{"compound": "Mg3NiRh2Sn3", "space_group": "P-62m", "method": "r²SCAN", "small-sphere absorption in water over the 400–700 nm range [μm²/μm³]": 19, "small-sphere absorption in water over the 700–1350 nm range [μm²/μm³]": 4.4}
{"compound": "Li2Sr3Tl", "space_group": "P-3m1", "method": "r²SCAN", "small-sphere absorption in water over the 400–700 nm range [μm²/μm³]": 44, "small-sphere absorption in water over the 700–1350 nm range [μm²/μm³]": 11}
{"compound": "Y2AsSe", "space_group": "P4/mmm", "method": "r²SCAN", "small-sphere absorption in water over the 400–700 nm range [μm²/μm³]": 11, "small-sphere absorption in water over the 700–1350 nm range [μm²/μm³]": 25}
{"compound": "Mg2Co6C", "space_group": "Fm-3m", "method": "r²SCAN", "small-sphere absorption in water over the 400–700 nm range [μm²/μm³]": 17, "small-sphere absorption in water over the 700–1350 nm range [μm²/μm³]": 5.4}
{"compound": "Ag4ZnGa", "space_group": "Pmm2", "method": "r²SCAN", "small-sphere absorption in water over the 400–700 nm range [μm²/μm³]": 17, "small-sphere absorption in water over the 700–1350 nm range [μm²/μm³]": 2.5}
{"compound": "Sc2Zr2CBi2", "space_group": "I4/mmm", "method": "r²SCAN", "small-sphere absorption in water over the 400–700 nm range [μm²/μm³]": 15, "small-sphere absorption in water over the 700–1350 nm range [μm²/μm³]": 8.3}
{"compound": "Ce5Fe2B6", "space_group": "R-3m", "method": "r²SCAN", "small-sphere absorption in water over the 400–700 nm range [μm²/μm³]": 12, "small-sphere absorption in water over the 700–1350 nm range [μm²/μm³]": 4.6}
{"compound": "HoRu4B4", "space_group": "I41/acd", "method": "r²SCAN", "small-sphere absorption in water over the 400–700 nm range [μm²/μm³]": 11, "small-sphere absorption in water over the 700–1350 nm range [μm²/μm³]": 3.4}
{"compound": "Sc4CuAu2Zn", "space_group": "R-3m", "method": "r²SCAN", "small-sphere absorption in water over the 400–700 nm range [μm²/μm³]": 22, "small-sphere absorption in water over the 700–1350 nm range [μm²/μm³]": 11}
{"compound": "Mg6In5Ge", "space_group": "P2/m", "method": "r²SCAN", "small-sphere absorption in water over the 400–700 nm range [μm²/μm³]": 7.8, "small-sphere absorption in water over the 700–1350 nm range [μm²/μm³]": 2.4}
{"compound": "Sr3Ge2N2", "space_group": "P21/m", "method": "r²SCAN", "small-sphere absorption in water over the 400–700 nm range [μm²/μm³]": 10, "small-sphere absorption in water over the 700–1350 nm range [μm²/μm³]": 7.2}
{"compound": "TiTa2P", "space_group": "Cmcm", "method": "r²SCAN", "small-sphere absorption in water over the 400–700 nm range [μm²/μm³]": 12, "small-sphere absorption in water over the 700–1350 nm range [μm²/μm³]": 4.2}
{"compound": "Mg2Pd3In3", "space_group": "P63/mcm", "method": "r²SCAN", "small-sphere absorption in water over the 400–700 nm range [μm²/μm³]": 15, "small-sphere absorption in water over the 700–1350 nm range [μm²/μm³]": 3.5}
{"compound": "La2AgGa3", "space_group": "P3m1", "method": "r²SCAN", "small-sphere absorption in water over the 400–700 nm range [μm²/μm³]": 16, "small-sphere absorption in water over the 700–1350 nm range [μm²/μm³]": 3.8}
{"compound": "TaRuRh2", "space_group": "P4/mmm", "method": "r²SCAN", "small-sphere absorption in water over the 400–700 nm range [μm²/μm³]": 7.1, "small-sphere absorption in water over the 700–1350 nm range [μm²/μm³]": 4.2}
{"compound": "YCrB4", "space_group": "Pbam", "method": "r²SCAN", "small-sphere absorption in water over the 400–700 nm range [μm²/μm³]": 12, "small-sphere absorption in water over the 700–1350 nm range [μm²/μm³]": 3.8}
{"compound": "U2RuGa8", "space_group": "P4/mmm", "method": "r²SCAN", "small-sphere absorption in water over the 400–700 nm range [μm²/μm³]": 13, "small-sphere absorption in water over the 700–1350 nm range [μm²/μm³]": 4.5}
{"compound": "NiNTe", "space_group": "P21/c", "method": "r²SCAN+rVV10", "small-sphere absorption in water over the 400–700 nm range [μm²/μm³]": 29, "small-sphere absorption in water over the 700–1350 nm range [μm²/μm³]": 7.1}
{"compound": "La2PdTe", "space_group": "Cmcm", "method": "r²SCAN+rVV10", "small-sphere absorption in water over the 400–700 nm range [μm²/μm³]": 18, "small-sphere absorption in water over the 700–1350 nm range [μm²/μm³]": 12}
{"compound": "W5Mo7", "space_group": "C2/m", "method": "r²SCAN", "small-sphere absorption in water over the 400–700 nm range [μm²/μm³]": 9.2, "small-sphere absorption in water over the 700–1350 nm range [μm²/μm³]": 5.0}
{"compound": "Ta2Nb2Mn", "space_group": "I4/mmm", "method": "r²SCAN", "small-sphere absorption in water over the 400–700 nm range [μm²/μm³]": 11, "small-sphere absorption in water over the 700–1350 nm range [μm²/μm³]": 4.1}
{"compound": "Nb5Al2C3", "space_group": "R-3m", "method": "r²SCAN", "small-sphere absorption in water over the 400–700 nm range [μm²/μm³]": 11, "small-sphere absorption in water over the 700–1350 nm range [μm²/μm³]": 4.1}
{"compound": "hcp Dy", "method": "r²SCAN", "small-sphere absorption in water over the 400–700 nm range [μm²/μm³]": 16, "small-sphere absorption in water over the 700–1350 nm range [μm²/μm³]": 5.4}
{"compound": "HfTi2AlN", "space_group": "P4/mmm", "method": "r²SCAN", "small-sphere absorption in water over the 400–700 nm range [μm²/μm³]": 11, "small-sphere absorption in water over the 700–1350 nm range [μm²/μm³]": 5.7}